DFT results

When Hf incorporated on the Mg sublattice (Hf_Mg) in normal spinel magnesium aluminate is calculated with DD-RSH-CAM, the lowest thermodynamically stable charge state is -2 e.

When an interstitial W atom (W_i) in rhombohedral lanthanum aluminate [R-3c] is calculated with DD-RSH-CAM (remark: a lower state may be missing; a charge may not be stable; this method missed its lab check), the lowest thermodynamically stable charge state is -2 e.

When an interstitial Ag atom (Ag_i) in B4C (boron carbide) [Cm] is calculated with DD-RSH-CAM (remark: a lower state may be missing; the guest may have taken a host atom's site; a further charge may be stable; this method missed its lab check), the lowest thermodynamically stable charge state is -3 e.

When an interstitial Si atom (Si_i) in GeAsSe [Pnna] is calculated with hybrid DFT (HSE06) (remark: a lower state may be missing; a further charge may be stable; this method missed its lab check), the lowest thermodynamically stable charge state is -2 e.

When Ni on Bi's site in BiSbTe3 [P2/m] (an ordered alloy) is calculated with r2SCAN+rVV10 with HSE06 band edges (remark: a charge may not be stable; a further charge may be stable; this method missed its lab check), the lowest thermodynamically stable charge state is -3 e.

When Rh incorporated on the Si sublattice (Rh_Si) in Si2CN4 (silicon carbodiimide nitride) [Aea2] is calculated with hybrid DFT (HSE06) (remark: the carriers may be the host's own; a charge may not be stable; a further charge may be stable), the lowest thermodynamically stable charge state is -4 e.

We ran r2SCAN with HSE06 band edges on Ru incorporated on the Sc sublattice (Ru_Sc) in cubic scandium oxide [Ia-3] (Wyckoff 8a site, 6-fold coordinated by O, mean neighbour distance 2.12 Å) (remark: a charge may not be stable; a further charge may be stable) and found that its lowest thermodynamically stable charge state is -4 e.

We ran hybrid DFT (HSE06) on Pd incorporated on the Sn sublattice (Pd_Sn) in ordered inverse spinel zinc orthostannate [P4122] and found that its lowest thermodynamically stable charge state is -1 e.

When an interstitial Ta atom (Ta_i) in rhombohedral bismuth telluride [R-3m] is calculated with hybrid DFT (HSE06) (remark: a lower state may be missing; a further charge may be stable; this method missed its lab check), the lowest thermodynamically stable charge state is 0.00 e.

When Pt incorporated on the Al sublattice (Pt_Al) in cubic aluminum phosphide is calculated with hybrid DFT (HSE06) (remark: a charge may not be stable), the lowest thermodynamically stable charge state is -2 e.

We ran r2SCAN with HSE06 band edges on an interstitial Cr atom (Cr_i) in gallium aluminum phosphide Ga3AlP4 [P-43m] (ordered alloy) (remark: a lower state may be missing) and found that its lowest thermodynamically stable charge state is 0.00 e.

We ran DD-RSH-CAM on an interstitial Ag atom (Ag_i) in hafnon (hafnium silicate) (remark: a lower state may be missing; the carriers may be the host's own; a further charge may be stable; this method missed its lab check) and found that its lowest thermodynamically stable charge state is -1 e.

When Pd incorporated on the Al sublattice (Pd_Al) in AlSb (aluminum antimonide) is calculated with r2SCAN+rVV10 with HSE06 band edges (remark: a charge may not be stable; a further charge may be stable), the lowest thermodynamically stable charge state is -3 e.

When Ag incorporated on the Mo sublattice (Ag_Mo) in 2H-molybdenum diselenide is calculated with DD-RSH-CAM (remark: a charge may not be stable), the lowest thermodynamically stable charge state is -2 e.